Compound, Symmetry, System, Functional, Remark, Surface energy [J/m²]
(111) Ni8N surface, Fm-3m, 8.2 Å film, DFT (r2SCAN), -, 2.10
(010) NaCa3Bi2H surface, Immm, 9.4 Å film, r2SCAN+SOC, -, 0.68
Sc2PdAg, Fm-3m, "(110) surface, 9.4 Å film", hybrid DFT (HSE06), doubtful: it includes the strain energy of another functional's geometry, 1.21
LuCuZnAs2, P3m1, "(11-20) surface, 8.1 Å film", SevenNet-0 (machine-learned potential), -, 0.75
(110) W2Mo surface, I4/mmm, 11.1 Å film, r2SCAN+SOC, -, 3.40
(001) Mg5Pt6In surface, Immm, 18.8 Å film, SevenNet-l3i5 (machine-learned potential), -, 1.18
(11-20) CsAcTe2 surface, R-3m, 9.7 Å film, MS-PBEl, doubtful: it includes the strain energy of another functional's geometry, 0.35
(10-10) ScPd2Ga surface, P6_3/mmc, 11.1 Å film, r2SCAN+D3(BJ), -, 2.09
(110) AuInSn surface, F-43m, 11.7 Å film, HSEsol+SOC, doubtful: it includes the strain energy of another functional's geometry, 0.71
(11-20) BaLa2Pt surface, R-3m, 4.2 Å film, PET-MAD-S 1.6 (machine-learned potential), -, 0.66
(110) Cs2SiH6 surface, Fm-3m, 5.9 Å film, DFT-LDA, doubtful: it includes the strain energy of another functional's geometry, 0.34
(11-20) KScSe2 surface, R3m, 13.8 Å film, DFT (r2SCAN), -, 0.53
WPd8, I4/mmm, "(100) surface, 8.2 Å film", EAM (force field), -, 1.65
(010) In2GaP2Sb surface, Cm, 8.4 Å film, SCAN+rVV10, doubtful: it includes the strain energy of another functional's geometry, 0.65
Nb2VSe4, C2/m, "(010) surface, 8.6 Å film", DFT-LDA, not the ground state; doubtful: it includes the strain energy of another functional's geometry, 1.28
(110) ScPtCu surface, I4mm, 9.5 Å film, SevenNet-l3i5 (machine-learned potential), -, 0.88
(11-20) Co3Al surface, P-6m2, 6.4 Å film, EAM (force field), -, 1.85
(010) K5AuCl4 surface, C2/m, 8.9 Å film, r2SCAN+D3(BJ)+SOC, doubtful: it includes the strain energy of another functional's geometry, 0.34
(11-20) VO surface, R-3m, 6.6 Å film, hybrid DFT (HSE06), doubtful: it includes the strain energy of another functional's geometry, -0.62
(100) BaNb2O6 surface, Pbam, 6.1 Å film, HSEsol, doubtful: it includes the strain energy of another functional's geometry, 0.85
(010) ordered Mg0.5Cd0.25Zn0.25Se surface, Cm, 4.2 Å film, MACE-MPA-0 (machine-learned potential), -, 0.28
(110) RhNiCu4 surface, P4/mmm, 5.4 Å film, DFT (PBEsol), -, 2.11
Zr2PdGe2, P4/mbm, "(100) surface, 13.2 Å film", DFT-LDA, doubtful: it includes the strain energy of another functional's geometry, 2.20
(11-20) MgCrF6 surface, P312, 4.8 Å film, DFT (PBEsol), -, 0.29
(001) NbPt2Pd6 surface, C2/m, 5.9 Å film, SCAN+rVV10, doubtful: it includes the strain energy of another functional's geometry, 1.92
(010) In2Au2Sn surface, P2_1/m, 9.4 Å film, DFT (r2SCAN), -, 0.66
(110) TiCrIrZn surface, F-43m, 4.3 Å film, MACE-MPA-0 (machine-learned potential), -, 1.67
(101) Ti4CoGe3 surface, I4/mcm, 8.8 Å film, DFT (PBEsol), -, 1.96
(001) Ti2Cr2C3 surface, C2/m, 14.4 Å film, DFT (r2SCAN), "doubtful: the cells may be in different spin or electronic states, so their differences needn't come from the stated change", 1.84
(100) Y2Ge5 surface, Pmmn, 7.8 Å film, hybrid DFT (HSE06), doubtful: it includes the strain energy of another functional's geometry, 0.94
(11-20) InSnSb surface, P3m1, 4.3 Å film, r2SCAN+SOC, doubtful: it includes the strain energy of another functional's geometry, 0.36
(100) SnPtO4 surface, Cmmm, 6.5 Å film, hybrid DFT (HSE06), doubtful: it includes the strain energy of another functional's geometry, 1.44